DFT results

With HSE06, we obtain for Ca₂Zn₂In intermetallic (P4/mbm) an average DOS within approximately ±0.4 eV of the Fermi level of 0.480 states/eV per atom.
Calculations on Zr₆Co₄AgAu intermetallic (I4/mmm) with TM (remark: doubtful: it includes the strain energy of another functional's geometry) yield a formation enthalpy of -0.24 eV per atom.
With r²SCAN-L, we obtain for Hf₃RhCu₂Al₃ intermetallic (P31m) an average DOS within approximately ±0.4 eV of the Fermi level of 0.614 states/eV per atom.
Calculations on the (112̄0) face of cesium thallium telluride CsTlTe (P3m1) (9.9 Å film) with LDA yield a calculated smallest direct gap of 1.470 eV.
With r²SCAN, we obtain for La replacing Mg (La_Mg) (site 1 of 2) in magnesium cadmium zinc oxide MgCd₂ZnO₄ (Cm) (1 in 4) a substitution energy E_sub of -1.57 eV.
With PBEsol, we obtain for CrRh intermetallic (P4/mmm) an average DOS within approximately ±0.4 eV of the Fermi level of 1.090 states/eV per atom.
Calculations on Ca replacing Mg (Ca_Mg) (next to 2 Au, 4 Mg and 6 Pt) in Mg₆Pt₅Au intermetallic (P2/m) (1 in 12) with PBEsol yield an average DOS within approximately ±0.4 eV of the Fermi level of 0.253 states/eV per atom.
With LDA, we obtain for a neutral Sn vacancy in Ti2Ni2Sn (P42/mnm) (40-atom cell, from the pure elements) (remark: doubtful: it includes the strain energy of another functional's geometry) a defect formation energy of 3.99 eV.
With DD-RSH-CAM, we obtain for Na replacing Ti (Na_Ti) in baddeleyite titania (1 in 8) a calculated ε(lowest unoccupied) − ε(highest occupied) of 2.502 eV, a total magnetization of the cell of 3 Bohr magnetons and a maximum spin magnetic moment on a single atom of 0.801 Bohr magnetons.
With r²SCAN, we obtain for a neutral Nb antisite on the W site (Nb_W) (next to 4 Nb and 4 W) in Nb₃W₄ intermetallic (R3̄m) (28-atom cell, W-rich) a defect formation energy of 0.29 eV.
With r²SCAN+D3(BJ), we obtain for a neutral vacant Se site (Va_Se) (site 2 of 2) in TaSe₂H (R3m) (28-atom cell, from the pure elements) a defect formation energy of 2.81 eV.
With EAM (force field), we obtain for ordered Ta₃W₀.₅Mo₀.₅ (I4/mmm) a frequency of the lowest Γ-point optical mode (negative values denote imaginary frequencies) of 94.57 1/cm.
With mBJ, we obtain for Nb replacing Si (Nb_Si) in β-dimagnesium silicate (1 in 4) a total magnetization of the cell of 1 Bohr magnetons and a maximum spin magnetic moment on a single atom of 0.889 Bohr magnetons.
Calculations on Ga₂Al₅GeSb₈ (C2) (middle pair) with HSE06 yield a calculated maximum gap around the Fermi energy of 0.639 eV and a calculated ε(lowest unoccupied) − ε(highest occupied) of 0.000 eV.
With HISS+SOC, we obtain for a sheet of W₂Mo₃S₉Se (Cm) (1 layer) (remark: doubtful) an electron affinity χ of 4.10 eV.
Calculations on a sheet of TiSn4S8Se2 (C2/m) (1 layer) with HSE06+D3(BJ) yield an electron affinity χ of 5.54 eV.
Calculations on the cadmium tin tungsten oxide CdSnWO₆ (P4₂nm) with LDA yield a hole conductivity effective mass (directional harmonic mean) of 2.021 m0.
With PBEsol, we obtain for the (100) face of Fe₅Ni₇ intermetallic (C2/m) (10.5 Å film) an average DOS within approximately ±0.2 eV of the Fermi level of 0.964 states/eV per atom, a spin polarization near the Fermi level of -59.00 % and a maximum spin magnetic moment on a single atom of 2.982 Bohr magnetons.
With HSE06, we obtain for a neutral vacant Sn site (Va_Sn) in SnSi₅C₆ (Pmm2) (48-atom cell) an avg. 1NN radial relaxation around the defect (+ outward, − inward) of -0.163 angstrom and a maximum atomic displacement in the host lattice of 0.614 angstrom.
Calculations on the (11-20) surface of SnGe8C (R3m) (3.9 Å film) with HSE06 yield a VBM depth below vacuum of 4.54 eV.
With PET-OMAD-S+D3(BJ) (machine-learned potential), we obtain for Cu2HgGeTe4 (Pmn21) a VRH shear modulus G of 19.53 GPa, a polycrystalline Young's modulus (Hill) of 52.59 GPa, a frequency of the highest optical mode at Γ in the computed cell of 228.6 1/cm, a Poisson's ratio from the Hill-averaged bulk and shear moduli of 0.346, a longitudinal wave velocity of the polycrystalline aggregate of 3.450 km s⁻¹ and an aggregate shear-wave velocity VS of 1.673 km s⁻¹.
Calculations on a sheet of rhombohedral tungsten disulphide (2 layers) with HSEsol (remark: doubtful) yield an electron affinity χ of 3.89 eV.
With r²SCAN, we obtain for the (100) face of BaZn₃Ga intermetallic (I4mm) (6.7 Å film) a surface energy of 0.80 J/m².
Calculations on the gadolinium nickel arsenide GdNi₄As₂ (P4₂/mnm) with SevenNet-l3i5 (machine-learned potential) (remark: without LO-TO splitting) yield a highest phonon wavenumber at q = 0 (without LO–TO splitting) of 247 1/cm.